underdense amorphous InGaZnO4 of density 5.53 g/cm³, O atom (bonded to 2 Ga and 1 Zn; 2.92 Å from the defect) at interstitial H (charge -1; as a hydroxyl; nearest metals Zn at 2.6 Å, In at 2.8 Å, Ga at 2.9 Å, Ga at 2.9 Å and In at 3.1 Å) / r²SCAN (remark: not checked against measurements; a learned potential made the glass; it may ionize in a larger cell; metals trap two of the electrons, and in HSE06 such forms are almost never as stable as charge +1; without the cell's charged background, about 0.2 eV higher per unit of positive charge; with the core hole its sign may differ) / initial-state O 1s binding-energy shift (relative to its element's mean in the defect-free film): -0.52 eV / initial-state O 1s binding-energy shift (relative to the same atom without the defect): -0.03 eV
amorphous In-Ga-Zn oxide (In:Ga:Zn = 1:1:2), O atom (bonded to 1 In, 1 Ga and 1 Zn; 2.79 Å from the defect) at an O vacancy holding one H (charge +1; as H on metal; the missing O was bonded to 1 In and 2 Zn; nearest metals Zn at 1.8 Å, In at 2.0 Å, Zn at 2.8 Å, Zn at 2.9 Å and Zn at 3.0 Å) / r²SCAN (remark: not checked against measurements; a learned potential made the glass; without the cell's charged background, about 0.2 eV higher per unit of positive charge; with the core hole its sign may differ) / initial-state O 1s binding-energy shift (relative to its element's mean in the defect-free film): -0.09 eV / initial-state O 1s binding-energy shift (relative to the same atom without the defect): 0.08 eV
amorphous In-Ga-Zn oxide (In:Ga:Zn = 1:3:6), O atom (bonded to 1 Ga and 3 Zn; 3.79 Å from the defect) at interstitial H (charge -1; as a hydroxyl; nearest metals Zn at 2.4 Å, Zn at 2.4 Å, In at 2.6 Å, Zn at 2.7 Å and Zn at 2.7 Å) / r²SCAN (remark: not checked against measurements; a learned potential made the glass; metals trap two of the electrons, and in HSE06 such forms are almost never as stable as charge +1; without the cell's charged background, about 0.2 eV higher per unit of positive charge; with the core hole its sign may differ) / initial-state O 1s binding-energy shift (relative to its element's mean in the defect-free film): 0.49 eV / initial-state O 1s binding-energy shift (relative to the same atom without the defect): 0.40 eV
amorphous indium-gallium oxide (1:1 In:Ga), O atom (bonded to 1 In and 2 Ga; 2.76 Å from the defect) at an O vacancy holding one H (charge -1; as H on metal; the missing O was bonded to 3 In; nearest metals In at 1.6 Å, In at 2.1 Å, Ga at 3.1 Å, In at 3.5 Å and In at 3.6 Å) / r²SCAN (remark: not checked against measurements; a learned potential made the glass; it may ionize in a larger cell; metals trap two of the electrons, and in HSE06 such forms are almost never as stable as charge +1; without the cell's charged background, about 0.2 eV higher per unit of positive charge; with the core hole its sign may differ) / initial-state O 1s binding-energy shift (relative to its element's mean in the defect-free film): 0.54 eV / initial-state O 1s binding-energy shift (relative to the same atom without the defect): 0.20 eV
amorphous In-Ga-Zn oxide (In:Ga:Zn = 3:1:2), O atom (bonded to 2 In, 1 Ga and 1 Zn; 3.10 Å from the defect) at an O vacancy (charge +2; the missing O was bonded to 1 In and 2 Zn; nearest metals Zn at 2.2 Å, In at 2.6 Å, Zn at 2.9 Å, Zn at 3.2 Å and In at 3.2 Å) / r²SCAN (remark: not checked against measurements; a learned potential made the glass; without the cell's charged background, about 0.2 eV higher per unit of positive charge; with the core hole its sign may differ) / initial-state O 1s binding-energy shift (relative to its element's mean in the defect-free film): 0.82 eV / initial-state O 1s binding-energy shift (relative to the same atom without the defect): 0.29 eV
a-In–Ga–Zn–O with cation ratio In:Ga:Zn = 4:2:3, O atom (bonded to 4 In; 4.00 Å from the defect) at an O vacancy holding two H (charge +2; as one H on metal and a hydroxyl; the missing O was bonded to 3 In and 1 Zn; nearest metals In at 2.0 Å, Zn at 2.1 Å, In at 2.3 Å, In at 2.7 Å and Ga at 3.1 Å) / r²SCAN (remark: not checked against measurements; a learned potential made the glass; without the cell's charged background, about 0.2 eV higher per unit of positive charge; with the core hole its sign may differ) / initial-state O 1s binding-energy shift (relative to its element's mean in the defect-free film): -0.12 eV / initial-state O 1s binding-energy shift (relative to the same atom without the defect): 0.04 eV
a-In–Ga–Zn–O with cation ratio In:Ga:Zn = 1:2:1, O atom (bonded to 1 In and 2 Ga; 3.19 Å from the defect) at interstitial H (charge +1; as a hydroxyl; nearest metals Ga at 2.4 Å, Ga at 2.4 Å, Ga at 2.7 Å, Ga at 2.8 Å and Ga at 3.2 Å) / r²SCAN (remark: not checked against measurements; a learned potential made the glass; includes a lasting rearrangement of the glass; without the cell's charged background, about 0.2 eV higher per unit of positive charge; with the core hole its sign may differ) / initial-state O 1s binding-energy shift (relative to its element's mean in the defect-free film): -0.11 eV / initial-state O 1s binding-energy shift (relative to the same atom without the defect): -0.02 eV
a-In–Ga–Zn–O with cation ratio In:Ga:Zn = 2:1:1, O atom (bonded to 2 In and 2 Zn; to 2 In and 1 Zn without the defect; 3.42 Å from the defect) at interstitial H (charge +1; as a hydroxyl; nearest metals Zn at 2.3 Å, Ga at 2.4 Å, Zn at 2.9 Å, Zn at 3.0 Å and In at 3.0 Å) / r²SCAN (remark: not checked against measurements; a learned potential made the glass; the structure isn't a minimum in HSE06; without the cell's charged background, about 0.2 eV higher per unit of positive charge; with the core hole its sign may differ) / initial-state O 1s binding-energy shift (relative to its element's mean in the defect-free film): 0.10 eV / initial-state O 1s binding-energy shift (relative to the same atom without the defect): 0.65 eV
a-In–Ga–Zn–O with cation ratio In:Ga:Zn = 10:1:1, O atom (bonded to 4 In; to 3 In without the defect; 2.41 Å from the defect) at interstitial H (charge -1; as H on metal; nearest metals In at 1.9 Å, In at 2.2 Å, In at 2.6 Å, In at 3.2 Å and In at 3.3 Å) / r²SCAN (remark: not checked against measurements; a learned potential made the glass; usually not the lowest form at this charge; without the cell's charged background, about 0.2 eV higher per unit of positive charge; with the core hole its sign may differ) / initial-state O 1s binding-energy shift (relative to its element's mean in the defect-free film): -0.08 eV / initial-state O 1s binding-energy shift (relative to the same atom without the defect): -0.09 eV
amorphous Ga-Zn oxide (Ga:Zn = 5:1), O atom (bonded to 3 Ga; 3.01 Å from the defect) at interstitial H (charge -1; as a hydroxyl; nearest metals Ga at 2.4 Å, Ga at 2.4 Å, Zn at 2.9 Å, Ga at 2.9 Å and Ga at 3.3 Å) / r²SCAN (remark: not checked against measurements; a learned potential made the glass; metals trap two of the electrons, and in HSE06 such forms are almost never as stable as charge +1; without the cell's charged background, about 0.2 eV higher per unit of positive charge; with the core hole its sign may differ) / initial-state O 1s binding-energy shift (relative to its element's mean in the defect-free film): -0.06 eV / initial-state O 1s binding-energy shift (relative to the same atom without the defect): 0.16 eV
amorphous In-Ga-Zn oxide (In:Ga:Zn = 1:3:2), O atom (bonded to 1 In, 1 Ga and 1 Zn; 3.38 Å from the defect) at an O vacancy (charge +2; the missing O was bonded to 2 In, 1 Ga and 1 Zn; nearest metals Ga at 2.1 Å, In at 2.3 Å, Zn at 2.5 Å, In at 2.7 Å and Ga at 3.6 Å) / r²SCAN (remark: not checked against measurements; a learned potential made the glass; includes a lasting rearrangement of the glass; without the cell's charged background, about 0.2 eV higher per unit of positive charge; with the core hole its sign may differ) / initial-state O 1s binding-energy shift (relative to its element's mean in the defect-free film): -0.37 eV / initial-state O 1s binding-energy shift (relative to the same atom without the defect): -0.21 eV
a-In–Ga–Zn–O with cation ratio In:Ga:Zn = 2:2:1, O atom (bonded to 1 In and 2 Ga; 1.72 Å from the defect) at interstitial H (charge +1; as a hydroxyl; nearest metals Ga at 2.4 Å, In at 2.5 Å, Ga at 2.7 Å, Ga at 2.8 Å and In at 3.2 Å) / r²SCAN (remark: not checked against measurements; a learned potential made the glass; without the cell's charged background, about 0.2 eV higher per unit of positive charge; with the core hole its sign may differ) / initial-state O 1s binding-energy shift (relative to its element's mean in the defect-free film): -0.06 eV / initial-state O 1s binding-energy shift (relative to the same atom without the defect): -0.04 eV
amorphous In-Zn oxide (In:Zn = 1:3), O atom (bonded to 1 In and 3 Zn; 3.12 Å from the defect) at an O vacancy holding one H (charge +1; as H on metal; the missing O was bonded to 1 In and 3 Zn; nearest metals Zn at 1.9 Å, Zn at 1.9 Å, Zn at 2.5 Å, In at 2.7 Å and In at 3.3 Å) / r²SCAN (remark: not checked against measurements; a learned potential made the glass; the structure isn't a minimum in HSE06; without the cell's charged background, about 0.2 eV higher per unit of positive charge; with the core hole its sign may differ) / initial-state O 1s binding-energy shift (relative to its element's mean in the defect-free film): -0.20 eV / initial-state O 1s binding-energy shift (relative to the same atom without the defect): -0.05 eV
amorphous In-Ga-Zn oxide (In:Ga:Zn = 1:1:4), O atom (bonded to 1 In and 4 Zn; to 4 Zn without the defect; 3.32 Å from the defect) at an O vacancy (charge +2; the missing O was bonded to 2 Ga and 1 Zn; nearest metals Zn at 2.6 Å, Ga at 3.0 Å, Zn at 3.1 Å, Ga at 3.1 Å and In at 3.1 Å) / r²SCAN (remark: not checked against measurements; a learned potential made the glass; includes a lasting rearrangement of the glass; without the cell's charged background, about 0.2 eV higher per unit of positive charge; with the core hole its sign may differ) / initial-state O 1s binding-energy shift (relative to its element's mean in the defect-free film): 0.25 eV / initial-state O 1s binding-energy shift (relative to the same atom without the defect): 0.24 eV
a-In–Ga–Zn–O with cation ratio In:Ga:Zn = 4:1:1, O atom (bonded to 3 In; 3.14 Å from the defect) at an O vacancy holding two H (charge +2; as one H on metal and a hydroxyl; the missing O was bonded to 3 In and 1 Ga; nearest metals In at 2.2 Å, In at 2.2 Å, In at 2.3 Å, Ga at 2.4 Å and In at 3.1 Å) / r²SCAN (remark: not checked against measurements; a learned potential made the glass; without the cell's charged background, about 0.2 eV higher per unit of positive charge; with the core hole its sign may differ) / initial-state O 1s binding-energy shift (relative to its element's mean in the defect-free film): -0.32 eV / initial-state O 1s binding-energy shift (relative to the same atom without the defect): 0.15 eV
a-In–Ga–Zn–O with cation ratio In:Ga:Zn = 2:3:1, O atom (neighbours Ga at 1.90 Å (which has 5 O), Ga at 2.01 Å (5 O), In at 2.17 Å (6 O), Ga at 2.19 Å (5 O); 2.4 Å from the defect) at an O vacancy (charge +2; the missing O was bonded to 1 In and 2 Ga; nearest metals In at 2.1 Å, Ga at 2.3 Å, Ga at 2.5 Å, Ga at 2.6 Å and Ga at 3.5 Å) / r²SCAN (remark: not checked against measurements; a learned potential made the glass; without the cell's charged background, about 0.2 eV higher per unit of positive charge; with the core hole its sign may differ) / initial-state O 1s binding-energy shift (relative to its element's mean in the defect-free film): 0.05 eV / initial-state O 1s binding-energy shift (relative to the same atom without the defect): -0.58 eV